GGA-PBE run on InS (Pnnm), (010) face, 16.0 Å thick film finished: mean distance to the nearest neighbour = 2.568 Å, distance between the film's outermost nuclei = 13.25 Å, shortest distance between two atoms = 2.550 Å
GGA-PBEsol run on TiMoN (I41md), (110) face, 5.9 Å thick film finished: mean distance to the nearest neighbour = 1.964 Å, distance between the film's outermost nuclei = 4.477 Å, shortest distance between two atoms = 1.864 Å
GGA-PBE run on KYS2 (R-3m), (11-20) face, 6.1 Å thick film finished: mean distance to the nearest neighbour = 2.780 Å, distance between the film's outermost nuclei = 4.534 Å, shortest distance between two atoms = 2.591 Å
GGA-PBEsol run on CoNiCu (Imm2), (100) face, 4.9 Å thick film finished: mean distance to the nearest neighbour = 2.355 Å, distance between the film's outermost nuclei = 3.790 Å, shortest distance between two atoms = 2.292 Å
PBE+D3(BJ) run on CdGeI4 (Pm), sheet, 2 layers finished: mean distance to the nearest neighbour = 3.001 Å, height between the outermost atoms = 10.41 Å, mean spacing of the layers = 6.888 Å
GGA-PBEsol run on rock-salt PbSe (Fm-3m), (110) face, 4.3 Å thick film finished: mean distance to the nearest neighbour = 2.816 Å, distance between the film's outermost nuclei = 1.958 Å, shortest distance between two atoms = 2.816 Å
GGA-PBEsol run on Hf3C2N (C2/m), (100) face, 13.7 Å thick film finished: mean distance to the nearest neighbour = 2.239 Å, distance between the film's outermost nuclei = 11.49 Å, shortest distance between two atoms = 2.171 Å
GGA-PBEsol run on L11 NiCu, (10-10) face, 5.7 Å thick film finished: mean distance to the nearest neighbour = 2.410 Å, distance between the film's outermost nuclei = 4.789 Å, shortest distance between two atoms = 2.349 Å